According to r²SCAN, Sn-doped MgZnO2 (Pmc2₁), 12.5% Sn_Zn, 2.6×10²¹ cm⁻³ (ordered alloy, periodically repeated neutral dopants, lattice constants fixed at the undoped r2SCAN values, no SOC) (remark: not checked against measurements; the host is distorted throughout the cell) has a shift of the valence band edge on doping (aligned at the host's cores) of -0.062 eV, a spectral weight kept by the valence band edge of 75 % and a share of the valence band edge on Sn of 0.1 %.

At the TASK on r2SCAN geometries level, GaAs (F-43m) with F on 6.25% of the As sites (1.4×10²¹ cm⁻³) (neutral dopants in a periodic supercell, undoped r2SCAN lattice parameters, C2v site symmetry, without SOC) (remark: not checked against measurements; the host is distorted throughout the cell) shows a shift of the valence band edge on doping (aligned at the host's cores) of -0.172 eV, a spectral weight kept by the valence band edge of 76 %, a share of the valence band edge on F of 0.6 %, a shift of the conduction band edge on doping (aligned at the host's cores) of 0.138 eV, a spectral weight kept by the conduction band edge of 61 % and a share of the conduction band edge on F of 0.2 %.

At the TASK on r2SCAN+rVV10 geometries level, P-doped 2H-MoSe2 (P63/mmc) with 1% of Se sites substituted (3.2×10²⁰ cm⁻³) (neutral dopants periodically arranged in the layered bulk, cell fixed to the undoped r2SCAN+rVV10 one, spin-orbit interaction omitted) (remark: not checked against measurements) shows a shift of the valence band edge on doping (aligned at the host's cores) of 0.069 eV, a spectral weight kept by the valence band edge of 90 %, a share of the valence band edge on P of 3.6 %, a shift of the conduction band edge on doping (aligned at the host's cores) of 0.014 eV, a spectral weight kept by the conduction band edge of 99 % and a share of the conduction band edge on P of 0.1 %.

According to TASK on r2SCAN+rVV10 geometries, Os-doped 2H-MoTe2 (P63/mmc) with 4.17% of Mo sites substituted (5.4×10²⁰ cm⁻³) (bulk, neutral dopants in a periodic supercell, pristine r2SCAN+rVV10 lattice constants, C2v site symmetry, SOC neglected) (remark: not checked against measurements) has a shift of the valence band edge on doping (aligned at the host's cores) of -0.054 eV, a spectral weight kept by the valence band edge of 91 %, a share of the valence band edge on Os of 3.1 %, a shift of the conduction band edge on doping (aligned at the host's cores) of -0.018 eV, a spectral weight kept by the conduction band edge of 50 % and a share of the conduction band edge on Os of 2.5 %.